First-principles data

Q: What does LDA (VWN) give for a (311)-oriented surface of body-centered cubic Au (slab thickness = 12.2 Å) (remark: doubtful: it includes the strain energy of another functional's geometry)?
A: The E$_{surf}$ is 1.08 J/m².
When Au (fcc, Fm-3m) is measured, the mean surface energy is 1.4 J/m².

Task: estimate the r²SCAN result for a (11$\bar{2}$0)-oriented surface of ZnCsAs in P$\bar{6}$m2, no. 187 (slab thickness = 4.2 Å).
Answer: E$_{surf}$ 0.30 J/m²

Q: What does r2SCAN+SOC give for a (110)-oriented surface of SnIrHf in F$\bar{4}$3m, no. 216 (slab thickness = 11.1 Å) (remark: doubtful: it includes the strain energy of another functional's geometry)?
A: The E$_{surf}$ is 1.70 J/m².

Q: What does r2SCAN+rVV10 give for a (101)-oriented surface of Ca$_{4}$Sr$_{3}$ in I4/mmm, no. 139 (slab thickness = 9.0 Å)?
A: The E$_{surf}$ is 0.52 J/m².

Q: What does GGA-PBEsol give for a (110)-oriented surface of Fe$_{2}$Sc$_{3}$Mg in P4/mmm, no. 123 (slab thickness = 11.0 Å)?
A: The E$_{surf}$ is 1.61 J/m².

Task: estimate the GGA-PBEsol result for a (110)-oriented surface of SnCuScS$_{3}$ in Cmc2$_{1}$, no. 36 (slab thickness = 7.2 Å).
Answer: E$_{surf}$ 0.51 J/m²

Task: estimate the r²SCAN result for a (110)-oriented surface of Cu$_{4}$NiIr in P4/mmm, no. 123 (slab thickness = 9.2 Å).
Answer: E$_{surf}$ 2.16 J/m²

Task: estimate the rev-vdW-DF2 result for a (111)-oriented surface of L12-ordered Cu$_{3}$Ag (slab thickness = 6.4 Å) (remark: doubtful: it includes the strain energy of another functional's geometry).
Answer: E$_{surf}$ 1.39 J/m²

Task: estimate the LAK result for a (100)-oriented surface of Bi$_{2}$Te$_{2}$Se in P2$_{1}$/m, no. 11 (slab thickness = 12.3 Å) (remark: doubtful: it includes the strain energy of another functional's geometry).
Answer: E$_{surf}$ 0.09 J/m²

Q: What does GGA-PBEsol give for a (110)-oriented surface of AlWNbTi in P4mm, no. 99 (slab thickness = 6.9 Å)?
A: The E$_{surf}$ is 2.47 J/m².

Task: estimate the r²SCAN result for a (10$\bar{1}$1)-oriented surface of Co$_{2}$HfP$_{2}$ in P$\bar{3}$m1, no. 164 (slab thickness = 13.9 Å).
Answer: E$_{surf}$ 1.60 J/m²

Q: What does SCAN+rVV10 give for a (001)-oriented surface of WSTe in F$\bar{4}$3m, no. 216 (slab thickness = 15.2 Å) (remark: doubtful: it includes the strain energy of another functional's geometry)?
A: The E$_{surf}$ is 0.60 J/m².